Na₂AuSb (space group Cmcm, no. 63) by GGA-PBEsol → calculated widest gap near the Fermi level 0.201 eV, calculated gap between filled and empty levels 0.201 eV
Sc₈MnFeCu₆ (space group Fmmm, no. 69) by PBEsol+DMFT → largest lasting moment of a d shell in the paramagnet 2.951 μB, largest instantaneous moment of a d shell 3.212 μB
BaInAs (space group Pnma) by SevenNet-0 (machine-learned potential) → formation energy -0.9 eV per atom
K₂SO₃ (space group P3̄m1, no. 164), nitrogen at the oxygen position (N_O), 1 in 18 by GGA-PBEsol → net spin moment of the cell 1 μB, largest spin moment on one atom 0.224 μB